Q: What does DFT-r2SCAN give for Ga-site Sn in D03 GaFe₃ (Fm3̄m) (dopant: Sn, 12.5%)?
A: The lattice constant a is 5.825 Å, the mean distance from the doped site to its 8 nearest neighbours is 2.601 Å and the change in volume per atom is 1.593 %.

Q: What does WC give for Pb substituting for Zr in Zr2GaN (P63/mmc) (1 in 16)?
A: The density of states within about 0.4 eV of the Fermi level is 0.406 states/eV per atom.

Q: What does vdW-DF-C09 give for a neutral Hf vacancy defect (site 3 of 4) in ordered HfSe₁.₅Te₀.₅ (P3m1) (36-atom host supercell, chemical potentials taken from the elemental phases) (remark: doubtful: it includes the strain energy of another functional's geometry)?
A: The formation energy is 4.6 eV.

Task: estimate the DFT-r2SCAN result for Sc₅AsSe₅ (C2/m).
Answer: formation energy -1.9 eV per atom

Q: What does DFT-r2SCAN give for a slab cut parallel to the (010) plane of argentic fluoride (approx. thickness 11 Å, Br instead of the outermost F)?
A: The work function is 6.4 eV.

Task: estimate the DFT-PBEsol result for Ba₂Se₃ (110) (I4₁md) (8.6 Å slab).
Answer: surface energy 0.4 J/m²

Task: estimate the DFT-PBEsol result for Cu₁₂Ca (C2/m).
Answer: density of states within about 0.4 eV of the Fermi level 0.317 states/eV per atom

Q: What does r2SCAN+rVV10 give for Cd substituting for Ir in Cs2KIrF6 (Fm-3m) (1 in 4)?
A: The net spin moment of the cell is 1 μB.

Q: What does HISS give for Rh₃Nb₂Mg (P4/mmm)?
A: The calculated band gap is 0.0 eV.

Q: What does DD-r2SCANH give for a neutral C vacancy in HgZnC4N4Se4 (P1) (28-atom cell)?
A: The calculated widest gap near the Fermi level is 3.534 eV, the calculated gap between filled and empty levels is 3.534 eV, the net spin moment of the cell is 2 μB and the largest spin moment on one atom is 0.974 μB.

Q: What does DFT-PBEsol give for a neutral Si vacancy defect (site 4 of 5) in ordered Ge₁.₅Si₂.₅C₃ (Cm) (42-atom host supercell, chemical potentials taken from the elemental phases)?
A: The formation energy is 0.7 eV.

Task: estimate the TPSS result for CuRb₄CsSb₂ (R3̄m) (remark: doubtful: it includes the strain energy of another functional's geometry).
Answer: energy of mixing from Cs5CuSb2 and Rb5CuSb2 in the R-3m structure -6.709 meV/atom

Q: What does HISS give for BiCoTlCl₆ (112̄0) (P312) (13.4 Å slab)?
A: The ionization energy is 8.0 eV.

Task: estimate the DFT-PBEsol result for PtZr₂Si₂ (Immm).
Answer: density of states within about 0.2 eV of the Fermi level 0.554 states/eV per atom, shear modulus (Hill average) 104.4 GPa, Young's modulus (Hill average) 261.9 GPa, Poisson's ratio (Hill average) 0.254, longitudinal speed of sound in a polycrystal 6.046 km/s and transverse speed of sound in a polycrystal 3.470 km/s

Task: estimate the DFT-PBEsol result for Ru3Ga2Al (Cmmm).
Answer: density of states within about 0.2 eV of the Fermi level 0.839 states/eV per atom

Q: What does r2SCAN+SOC give for Zn₂Hf₃ (110) (P4/mmm) (9.1 Å slab) (remark: doubtful: it includes the strain energy of another functional's geometry)?
A: The surface energy is 1.9 J/m².